Computed values

crystal & symmetry & experiment & theory & shear modulus [GPa] & modulus of elasticity [GPa] & transverse contraction ratio & density [g/cm³] & hydrostatic bulk modulus [GPa] & universal anisotropy \\
\hline
Y2PtAu & P21/m & - & r2SCAN & 29.5 & 80.6 & 0.37 & 10.3 & 99.0 & 0.59 \\
α-Fe$_2$O$_3$ & R-3c & shear modulus = 91 GPa, Young's modulus = 200 GPa (hematite, approximate), Poisson's ratio = 0.28 (hematite), density = 5.2749 g/cm³ (rhombohedral, 300 K), bulk modulus = 225 GPa (corundum type, Birch-Murnaghan fit, K' fixed at 4) & r2SCAN+U & 92.8 & 243 & 0.31 & 5.23 & 214 & 0.12 \\
CaMo$_3$O$_{13}$P$_3$ & P2$_1$/m & - & r2SCAN+U & 39.2 & 101 & 0.29 & 4.01 & 64.8 & 2.9 \\
Au$_4$Ti & I4/m & - & r2SCAN & 43.8 & 120 & 0.37 & 16.3 & 158 & 0.92 \\
Ni5Ga6 & Immm & - & r2SCAN & 61.5 & 163 & 0.33 & 8.51 & 158 & 1.1 \\
Y$_2$La$_3$ & R-3m & - & r2SCAN & 20.7 & 49.8 & 0.20 & 5.44 & 28.0 & 1.3 \\
Zn2P2S6 & R-3 & Zn2P2S6 (monoclinic, C2/m): density = 3.24 g/cm³ (calculated from X-ray cell) & r2SCAN+rVV10 & 20.2 & 51.1 & 0.26 & 3.25 & 27.1 & 5.3 \\
AlCa$_2$Si$_3$ & Imm2 & - & r2SCAN & 37.5 & 93.0 & 0.24 & 2.52 & 52.4 & 2.3 \\
Ba5Al2As6 & Pbam & - & r2SCAN+rVV10 & 27.8 & 68.4 & 0.23 & 4.95 & 41.9 & 0.15 \\
Ti2PtCu & P4/mmm & - & r2SCAN & 59.3 & 159 & 0.34 & 9.94 & 162 & 1.2 \\
C9H10O3 & P21 & - & r2SCAN+rVV10 & 6.8 & 17.2 & 0.27 & 1.40 & 11.9 & 1.3 \\
ZrP$_2$O$_6$F$_2$ & P-3m1 & - & r2SCAN+rVV10 & 31.7 & 74.2 & 0.17 & 3.24 & 16.5 & 7.4 \\